Calculated properties

Within HSE06, a silicon atom occupying a hafnium lattice site (SiHf) in baddeleyite-type hafnium(IV) oxide (charge -1, spin 1/2, about C1 symmetry, nucleus: O with 1 Si at 1.67 Å and 2 Hf at 2.11 to 2.19 Å, 1.67 Å from the atom with the most spin) is found to have an integrated p spin density inside the atomic PAW sphere of 0.036 electrons.
Within HSE06, a lithium atom occupying a gallium lattice site (LiGa) in wurtzite gallium mononitride (charge 0, spin 1, about Cs symmetry, nucleus: Li with 4 N at 1.91 to 2.33 Å, part of the defect, 2.25 Å from the atom with the most spin) is found to have an integrated p spin density inside the atomic PAW sphere of 0.006 electrons.
Within HSE06, P on Si's site next to a vacancy of N in beta-Si3N4 in P63/m (charge -3, spin 1/2, on the N site with 3 Si at a mean 1.74 Å, about Cs symmetry, nucleus: N with 2 Si at 1.62 to 1.63 Å, 2.51 Å from the atom with the most spin, mean of 2 alike) (remark: its atoms moved far from the named sites) is found to have an integrated p spin density inside the atomic PAW sphere of 0.023 electrons.
An oxygen atom occupying a carbon lattice site neighboring a carbon vacancy (OC–VC) in 4H-carborundum in P6₃mc, No. 186 (4H polytype, charge -1, spin 1/2, on the hexagonal site of C and the quasi-cubic site of C, about Cs symmetry, nucleus: O with 3 Si at 1.81 to 1.85 Å, part of the defect, 2.83 Å from the atom with the most spin) was studied in HSE06, where its integrated p spin density inside the atomic PAW sphere equals 0.006 electrons.
An arsenic atom occupying a silicon lattice site neighboring a boron atom occupying a silicon lattice site (AsSi–BSi) in low quartz (silicon(IV) oxide) (charge -1, spin 1/2, about C1 symmetry, nucleus: O with 1 Si at 1.61 Å and 1 As at 1.76 Å, 1.76 Å from the atom with the most spin) was studied in HSE06 (remark: this charge is never the stable one), where its integrated p spin density inside the atomic PAW sphere equals 0.020 electrons.
Within HSE06, a lanthanum atom occupying a hafnium lattice site (LaHf) in monoclinic ordered Hf₀.₅Zr₀.₅O₂ in Pc, No. 7 (polar orthorhombic phase, Hf and Zr in alternate (001) planes, charge +1, spin 1, about C1 symmetry, nucleus: O with 1 O at 2.08 Å, 2 Hf at 2.20 to 2.26 Å and 2 Zr at 2.21 to 2.32 Å, 6.37 Å from the atom with the most spin) (remark: a lower, rearranged state exists; the defect's images may have set the spin's place) is found to have an integrated p spin density inside the atomic PAW sphere of 0.336 electrons.
N on Al's site in wurtzite AlN in P63mc (charge -2, spin 1, about Cs symmetry, nucleus: N with 1 N at 1.33 Å and 3 Al at 1.92 to 1.93 Å, 1.33 Å from the atom with the most spin) was studied in HSE06, where its integrated p spin density inside the atomic PAW sphere equals 0.171 electrons.
As on O's site in alpha-Al2O3 in R-3c (charge 0, spin 1/2, about C2 symmetry, nucleus: O with 4 Al at 1.85 to 1.95 Å, 2.96 Å from the atom with the most spin, mean of 2 alike) was studied in HSE06, where its integrated p spin density inside the atomic PAW sphere equals 0.010 electrons.
Nitrogen at an interstitial site (Nᵢ) in cubic diamond (carbon) (charge 0, spin 1/2, about C2v symmetry, nucleus: N with 3 C at 1.27 to 1.38 Å, part of the defect, 1.27 Å from the atom with the most spin) was studied in HSE06, where its integrated p spin density inside the atomic PAW sphere equals -0.010 electrons.
A chlorine atom occupying an oxygen lattice site (ClO) in monoclinic zirconium(IV) oxide (charge +2, spin 1/2, on the O site with 3 Zr at a mean 2.09 Å, about C1 symmetry, nucleus: O with 3 Zr at 2.15 to 2.33 Å and 1 Cl at 2.40 Å, with the most spin) was studied in HSE06 (remark: this charge is never the stable one), where its integrated p spin density inside the atomic PAW sphere equals 0.610 electrons.
Within HSE06, an oxygen vacancy neighboring a zinc vacancy (VO–VZn) in wurtzite zinc monoxide (charge +2, spin 1, about Cs symmetry, nucleus: O with 4 Zn at 1.95 to 1.98 Å, 3.04 Å from the atom with the most spin, mean of 2 alike, the lower in isotropic coupling's size of 2 such) is found to have an integrated p spin density inside the atomic PAW sphere of 0.029 electrons.
An oxygen vacancy (VO) in α-quartz germanium(IV) oxide (charge +1, spin 1/2, about C1 symmetry, nucleus: O with 2 Ge at 1.74 to 1.77 Å, 1.77 Å from the atom with the most spin, the lower in isotropic coupling's size of 2 such) was studied in HSE06 (remark: this charge is never the stable one), where its integrated p spin density inside the atomic PAW sphere equals 0.107 electrons.
Mg on In's site next to a vacancy of O in bixbyite In2O3 in Ia-3 (charge +2, spin 1/2, on the In site with 6 O at a mean 2.19 Å, about C1 symmetry, nucleus: O with 1 Mg at 2.03 Å and 2 In at 2.26 to 2.27 Å, with the most spin) was studied in HSE06, where its integrated p spin density inside the atomic PAW sphere equals 0.526 electrons.
Within HSE06, a boron atom occupying a silicon lattice site neighboring hydrogen at an interstitial site (B_Si–Hᵢ) in sinoite (disilicon dinitride oxide) (charge -1, spin 1/2, about C1 symmetry, nucleus: N with 3 Si at 1.71 to 1.74 Å, 2.59 Å from the atom with the most spin) (remark: this charge is never the stable one) is found to have an integrated p spin density inside the atomic PAW sphere of 0.018 electrons.
Within HSE06, a tin atom occupying a gallium lattice site neighboring the oxygen self-interstitial (Sn_Ga–Oᵢ) in monoclinic InGaZnO₄ (indium gallium zinc oxide) in P2/m, No. 10 (Ga and Zn ordered in rows, charge 0, spin 1/2, about C1 symmetry, nucleus: O with 1 Ga at 1.84 Å, 2 Zn at 2.14 to 2.15 Å and 1 In at 2.38 Å, with the most spin) (remark: this charge is never the stable one) is found to have an integrated p spin density inside the atomic PAW sphere of 0.460 electrons.